First-principles data

We ran DD-PBE0 on HSE06 geometries on B substituting for Si (B_Si) in zinc-blende SiC (3C polytype, charge 0, spin 1/2, about C3v symmetry, nucleus: C with 4 Si at 1.89 to 1.90 Å, 2.96 Å from the atom with the most spin, mean of 3 alike) and found that its isotropic ¹³C hyperfine coupling a is 12.9 MHz, its axial ¹³C hyperfine coupling b (A∥ = a + 2b) is 4.98 MHz and its net spin on the atom (in its Voronoi cell) is 0.045 electrons.
When the gas-phase ligand exchange Ru(acac)2(CO)2 + Si2H6 → RuH(acac)(CO)2 + CH3C(O)CHC(CH3)OSiH2SiH3 (acac: acetylacetonate) is calculated with ωB97X-D3(BJ), the Ru-H distance (new bond in the first product) is 1.54 Å, the Ru-H Mayer bond order (new bond in the first product) is 0.95, the Hirshfeld charge on the Ru in the first product is 0.36 e, the Si-O distance (new bond in the second product) is 1.70 Å, the Si-O Mayer bond order (new bond in the second product) is 1.09 and the Hirshfeld charge on the Si at the reaction site in the second product is 0.28 e.